When C₁₂H₁₀Br₂CdN₄S₂ (C2/c, No. 15) is calculated with r²SCAN+rVV10, the single-crystal elastic constant C11 is 40.2 GPa, the single-crystal elastic constant C12 is 12.0 GPa, the single-crystal elastic constant C13 is 11.5 GPa, the single-crystal elastic constant C22 is 74.5 GPa, the single-crystal elastic constant C23 is 14.5 GPa and the single-crystal elastic constant C33 is 22.6 GPa.

When CaLa₄Si₃O₁₃ (P6₃, No. 173) is calculated with r2SCAN, the single-crystal elastic constant C11 is 192 GPa, the single-crystal elastic constant C12 is 79.6 GPa, the single-crystal elastic constant C13 is 81.4 GPa, the single-crystal elastic constant C33 is 232 GPa and the single-crystal elastic constant C44 is 47.2 GPa.

When Sc₆Rh₅Ag intermetallic (Immm, No. 71) is calculated with r2SCAN, the single-crystal elastic constant C44 is 52.6 GPa, the single-crystal elastic constant C55 is 18.3 GPa and the single-crystal elastic constant C66 is 51.5 GPa.

When YAu2Si (Pnma) is calculated with r2SCAN, the single-crystal elastic constant C11 is 172 GPa, the single-crystal elastic constant C12 is 98.6 GPa, the single-crystal elastic constant C13 is 88.3 GPa, the single-crystal elastic constant C22 is 190 GPa, the single-crystal elastic constant C23 is 79.5 GPa and the single-crystal elastic constant C33 is 197 GPa.

When BaSnOS (Pbcm, No. 57) is calculated with r²SCAN+rVV10, the single-crystal elastic constant C11 is 43.5 GPa, the single-crystal elastic constant C12 is 25.1 GPa, the single-crystal elastic constant C13 is 9.5 GPa, the single-crystal elastic constant C22 is 56.3 GPa, the single-crystal elastic constant C23 is 5.7 GPa and the single-crystal elastic constant C33 is 77.7 GPa.

We ran r2SCAN on the copper sulfide CuS₂ (C2/m, No. 12) and found that its single-crystal elastic constant C46 is 2.4 GPa.

We ran r2SCAN on Pd₃Pt₃Ag₂ intermetallic (C2/m, No. 12) and found that its single-crystal elastic constant C11 is 288 GPa, its single-crystal elastic constant C12 is 115 GPa, its single-crystal elastic constant C13 is 168 GPa, its single-crystal elastic constant C22 is 280 GPa, its single-crystal elastic constant C23 is 158 GPa and its single-crystal elastic constant C33 is 230 GPa.

We ran r2SCAN on BaPdCu₂ intermetallic (R3m, No. 160) and found that its single-crystal elastic constant C11 is 117 GPa, its single-crystal elastic constant C12 is 46.6 GPa, its single-crystal elastic constant C13 is 23.2 GPa, its single-crystal elastic constant C33 is 98.0 GPa, its single-crystal elastic constant C44 is 9.8 GPa and its single-crystal elastic constant C14 is 3.6 GPa.